crystal & space group & system & measured & functional & remark & result \\
\hline
Tl$_2$H$_2$I$_3$Br & Fmm2 & -1% biaxial strain in the (001) plane & - & SCAN+rVV10 & - & energy difference ΔE with respect to the unstrained lattice 0.814 meV/atom; mean in-plane normal stress in the tension-positive convention -0.353 GPa \\
Al$_2$BaO$_4$ & P6$_3$22 & +1.5% uniaxial strain along [0001] & unstrained Al2BaO4 (H2_8, P6322): a = 5.22, c = 8.78 Å; unstrained Al2BaO4 (P63): density = 3.99 g/cm³ & DFT-HSE06 & - & unit cell dimension a 5.192 Å; c lattice constant 9.021 Å; crystallographic density D$_x$ 4.026 g/cc; mean NN distance 1.918 Å; smallest first-neighbour distance of oxygen 1.751 Å; first-shell O bond distance (max.) 1.756 Å \\
WHfN$_2$ & P$\bar{6}$m2 & - & - & RPA@r²SCAN & - & formation energy from the elements -0.7 eV per atom \\
CdSr$_2$Sb$_2$ & Cmc2$_1$ & -1% uniaxial strain along [001] & - & LAK & - & calculated E$_g$^dir 1.225 eV \\
Sc$_3$LuO$_6$ & R$\bar{3}$ & - & - & PET-OMat-S (machine-learned potential) & - & single-crystal elastic constant C44 56.01 GPa; Poisson's ratio (Voigt–Reuss–Hill average) 0.270; v$_L$ (polycrystal) 6.730 km/s; polycrystalline transverse sound velocity 3.777 km/s; Θ$_D$ (elastic) 530.8 K \\
InSbO4 & I-4 & - & - & DFT-HSE06 & - & formation energy from the elements -1.3 eV per atom \\
Rb$_2$I$_2$BrCl & Cm & +2.25% shear strain between [001] and [010] & - & DFT-HSE06 & - & calculated E$_g$^dir 3.014 eV \\
Zn$_3$Pd$_6$Mo$_2$Cr & Cmmm & - & - & DFT-PBEsol & not the ground state & lowest optical phonon frequency at Γ (imaginary shown as negative) 96.03 cm-1 \\
HfZr2Se3Te3 & P3m1 & - & - & r²SCAN+D3(BJ) & - & unit cell dimension a 3.856 Å; c lattice constant 19.57 Å; crystallographic density D$_x$ 6.460 g/cc; mean NN distance 2.776 Å; smallest first-neighbour distance of hafnium 2.691 Å; first-shell Hf bond distance (max.) 2.692 Å \\
Ge$_4$Si$_3$C & P3m1 & - & - & DFT-HSE06 & - & DOS within ~0.2 eV of E$_F$ 0.043 states/eV per atom \\
In$_2$Rh & Fm$\bar{3}$m & - & - & DFT-HSE06 & doubtful: it includes the strain energy of another functional's geometry & relative energy vs. the I4/mcm polymorph 53.96 meV/atom \\
Ga$_2$Al$_2$GeO$_8$ & C2/m & - & - & DFT-PBEsol & - & formation energy from the elements -2.3 eV per atom \\
Ag$_2$AuPd$_5$ & P2/m & - & - & DFT-PBEsol & - & calculated E$_g$ 0.0 eV \\
RuHf$_3$CN$_3$ & Pm$\bar{3}$m & - & - & SG4 & - & formation energy from the elements -1.1 eV per atom \\
TiAs2O6F2 & P-3m1 & - & - & rVV10 & doubtful & average electron effective mass 0.81 m0 \\
Pb$_2$TlKCl$_6$ & R3 & +2% biaxial strain in the (10-10) plane & - & DFT (LDA) & - & energy difference ΔE with respect to the unstrained lattice 0.856 meV/atom; mean in-plane normal stress in the tension-positive convention 0.250 GPa \\
Cs$_{3}$TaS$_{2}$Se$_{2}$ & Fmm2 & +2% biaxial strain in the (001) plane & - & DFT-HSE06 & - & lowest optical phonon frequency at Γ (imaginary shown as negative) 30.73 cm-1 \\
SnIn$_3$ & Pmmn & - & - & DFT-PBEsol & - & crystallographic density D$_x$ 7.395 g/cc; mean NN distance 3.230 Å; unit cell dimension a 5.469 Å; b-axis lattice constant 6.943 Å; c lattice constant 5.478 Å; average of the 12 shortest interatomic distances from the In site 3.356 Å \\
Hf$_3$CN$_2$ & Immm & - & - & vdW-DF3-opt2 & doubtful: it includes the strain energy of another functional's geometry & formation energy from the elements -1.7 eV per atom \\
PtV$_3$Hf$_2$ & R$\bar{3}$m & -0.75% uniaxial strain along [0001] & - & r²SCAN+D3(BJ) & - & atomic volume 16 A^3/atom \\
Si$_2$CGe & I$\bar{4}$2d & -2.25% biaxial strain in the (001) plane, other dimensions held & - & DFT-PBEsol & - & calculated E$_g$ 0.5 eV \\
GaIn$_3$NAs$_3$ & P3m1 & - & - & DFT-r2SCAN & without LO-TO splitting & highest Γ-point phonon frequency 500 cm-1 \\
GaB$_2$N$_3$ & P3m1 & - & - & HSE12 & - & calculated E$_g$^dir 5.591 eV \\
PtRuW$_2$ & P4/mmm & - & - & DFT-r2SCAN & - & DOS within ~0.2 eV of E$_F$ 0.477 states/eV per atom; ⟨v$_F$⟩ 6.365 10⁵ m/s; G$_{Hill}$ 177.5 GPa; E$_{VRH}$ 451.4 GPa; single-crystal elastic constant C11 467.5 GPa; single-crystal elastic constant C12 298.7 GPa \\
TlNaCs$_2$F$_6$ & Fm$\bar{3}$m & - & - & B3LYP & - & calculated E$_g$^dir 5.742 eV \\
Ca10CuAg & I4/mmm & - & - & BLYP & doubtful: it includes the strain energy of another functional's geometry & energy relative to the composition-weighted average of Ca$_5$Ag and Ca$_5$Cu in their P4/mmm forms 2.441 meV/atom \\
VZrSe$_3$Te & P3m1 & - & - & HSE12 & - & largest atomic spin magnetic moment 1.859 Bohr magnetons \\
H$_5$NBr$_2$ & Imm2 & - & - & rVV10 & - & G$_{Hill}$ 4.95 GPa; E$_{VRH}$ 13.40 GPa; Poisson's ratio (Voigt–Reuss–Hill average) 0.353 \\
Be2CdZn2S5 & R3m & - & - & DFT-PBEsol & - & average electron effective mass 0.23 m0 \\
VLa$_2$CdO$_6$ & R$\bar{3}$ & on the lattice of MgLa2VO6 & - & DFT-PBEsol & - & magnetic moment 0.1 μB per atom \\
ordered Mg$_{0.8}$Zn$_{0.2}$S & I$\bar{4}$m2 & on the lattice of Mg4ZnSe5 & - & DFT-HSE06 & - & calculated E$_g$^dir 3.473 eV \\
Zr2CO & R-3m & - & - & DFT-PBEsol & - & mean ρ$_0$ × λ over crystal directions 11.45 10⁻¹⁶ Ω m²; basal-plane resistivity scaling figure of merit (ρ$_{0λ}$) 9.056 10⁻¹⁶ Ω m²; c-axis resistivity scaling figure of merit (ρ$_{0λ}$) 24.33 10⁻¹⁶ Ω m²; Poisson's ratio (Voigt–Reuss–Hill average) 0.263; v$_L$ (polycrystal) 7.304 km/s; polycrystalline transverse sound velocity 4.144 km/s \\